Simulation summary

Ga2ZnAs2 in Pm, No. 6 by r2SCAN+rVV10 → atomic volume 21.2 A^3/atom
calcite-type iron borate by r2SCAN+U → maximum altermagnetic spin splitting 0.37 eV, avg. altermagnetic splitting ΔE_avg 0.059 eV, stabilization energy of the best altermagnetic state over the best non-altermagnetic state 38.2 meV per magnetic atom
B2O2S in P21/m by r2SCAN+rVV10 → E_form -1.84 eV per atom
BeSnN2 in I-42d by r2SCAN+rVV10 → net spin moment 0.00 μ_B/atom
beta-PbO in Pbcm, light: 450, lifetime: 1, gap: G0W0, bands: semilocal by AMSET (on r2SCAN's bands) → electron mobility (μ_e) of the cell's absorber 74.8 cm² V⁻¹ s⁻¹, hole mobility (μ_h) of the cell's absorber 2.5 cm² V⁻¹ s⁻¹
(10-10)-oriented zirconium nitride surface in P63/mmc, No. 194 by r2SCAN meta-GGA → E_surf 2.21 J m⁻²
(100)-oriented Nb7Ca9O24 surface in P-1, No. 2 by r2SCAN meta-GGA → E_surf 1.19 J m⁻²
CdNa4O3 in P21/c, No. 14 by G₀W₀@HSE06 → minimum direct G0W0 band gap (HSE06 starting point) 3.83 eV, excess of the smallest direct quasiparticle bandgap over the fundamental one in one-shot GW from HSE06 0.00 eV
RuAlNi2Mg2O8 in Cmm2, No. 35 by r2SCAN+U → net spin moment 0.00 μ_B/atom
Fe2Zn3Ba4Ge3O16 in P21, No. 4 by r2SCAN meta-GGA → E_form -2.24 eV per atom
Zn2Sb2S5 in Pba2, No. 32 by r2SCAN+rVV10 → atomic volume 24.1 A^3/atom
TiYLaO5 in P4/mmm, No. 123 by r2SCAN meta-GGA → atomic volume 16.3 A^3/atom
CrAu7Bi in Cm by r2SCAN meta-GGA → net spin moment 0.00 μ_B/atom
thortveitite-type scandium disilicate by r2SCAN meta-GGA → computed electronic band gap 4.95 eV
Re5B7 in P63/mmc, No. 194 by r2SCAN meta-GGA → calculated density 14.25 g/cm^3, signed distance to the hull of all other phases (positive above) 196 meV atom⁻¹, cohesive energy of the solid 6.97 eV per atom, density of states at the Fermi energy 0.44 per eV per atom
ordered MnHg0.5Cd0.5 in P4/mmm, No. 123, double counting: fixed, bands: r2scan, kelvin: 600 by r2SCAN+DMFT at 600 K with a fixed double counting → spectral weight on magnetic ions normalised to the total at the poorer edge of the DMFT energy gap, assigned 0 if there is no gap or a broad band sets it 0.00 %, site-averaged persistent magnetic moment μ_Mn in DMFT 3.54 Bohr magnetons
Zn3RuSe8 in R-3 by r2SCAN meta-GGA → incompressibility 81 GPa
Ga4CrGe in C2/m, No. 12 by r2SCAN meta-GGA → atomic volume 18.3 A^3/atom
Ni3BaSe4 in I-42m, No. 121 by r2SCAN meta-GGA → computed electronic band gap 0.00 eV
CaGaSb2 in R-3m by r2SCAN meta-GGA → calculated density 5.34 g/cm^3, signed distance to the hull of all other phases (positive above) 327 meV atom⁻¹, cohesive energy of the solid 2.85 eV per atom, density of states at the Fermi energy 0.52 per eV per atom
Al2Co in Fm-3m, No. 225 by r2SCAN meta-GGA → E_form -0.19 eV per atom
Tl2MgTe4 in R-3m by optB86b-vdW → calculated density 6.32 g/cm^3, signed distance to the hull of all other phases (positive above) 152 meV atom⁻¹, density of states at the Fermi energy 0.05 per eV per atom
TaLaBa2O6 in C2/m, No. 12 by derived from the RPA on formation and cohesion (on r2SCAN's orbitals) → ΔE_f per O atom (RPA) -5.58 eV
Fe2AlIrO6 in Pnnm by r2SCAN meta-GGA → incompressibility 206 GPa